Crystal; Case; Method; Remark; Result
unterminated rutile SnO2(110); recoil ejection of Sn from the surface, PKA: Sn with 5 Sn–O bonds to the surface, depth from topmost atom: 1.59 Å, E_PKA = 16.08 eV, direction: outward normal, cell: 1.29 nm², temperature: 0 K, one trajectory; r²SCAN molecular dynamics; -; "atomic-sphere magnetic moment of the Sn at t = 10.17 fs 0.00 μB; atomic-sphere magnetic moment of the Sn at t = 21.6 fs 0.22 μB; atomic-sphere magnetic moment of the Sn at t = 33.82 fs 0.20 μB; atomic-sphere magnetic moment of the Sn at t = 44.66 fs 0.01 μB; atomic-sphere magnetic moment of the Sn at t = 58.66 fs 0.02 μB; atomic-sphere magnetic moment of the Sn at t = 71.81 fs 0.03 μB"
polar Pca2₁ phase of ZrO2 with 3.12 cat.% Zn and compensating vacancies on 1.56% of O sites; epitaxially strained to the (001) plane of the polar phase at -2% biaxial strain, in its own lowest-energy orientation, single Zr31ZnO63 SQS; r²SCAN; not checked against measurements; film energy relative to the polar orthorhombic phase (Pca2_1) film -22.7 meV per formula unit
In-Ga-Zn oxide (amorphous, 2:1:3 metal atomic ratio); "Zn atom (with a share of the trapped electrons; neighbours O at 1.96, 1.96 and 1.97 Å; H at 1.61 Å; nearest metal Zn at 2.83 Å; 1.61 Å from the defect) at an O vacancy holding one H (charge -1; as H on metal; the missing O was bonded to 2 In and 2 Zn; nearest metals Zn at 1.5 Å, In at 1.7 Å, Zn at 2.1 Å, In at 2.5 Å and In at 3.5 Å)"; r²SCAN; "not checked against measurements; a learned potential made the glass; it may ionize in a larger cell; metals trap two of the electrons, and in HSE06 such forms are almost never as stable as charge +1; without the cell's charged background, about 0.2 eV higher per unit of positive charge; with the core hole its sign may differ"; "Zn 1s XPS binding energy shift (initial-state approximation) referenced to the mean of all Zn sites in the defect-free film 0.22 eV; Zn 1s binding energy shift in the initial-state approximation, relative to the same atom without the defect 0.32 eV"
α-cristobalite SiO2(101) with 4.9 OCH3 per nm²; etch step (*O)3Si(OCH3) + HF(g) → (*O)3SiF + CH3OH(g) (HF replacing OCH3), 1.63 nm² supercell; rev-vdW-DF2//r²SCAN+rVV10; not checked against measurements; "initial-state adsorption energy Ead (negative for binding) -0.47 eV; energy of reaction for infinitely separated reactants and products -0.24 eV; reaction energy ΔEr (free reactants to adsorbed products, desorption excluded) -0.62 eV; energy required to desorb the volatile reaction product 0.37 eV"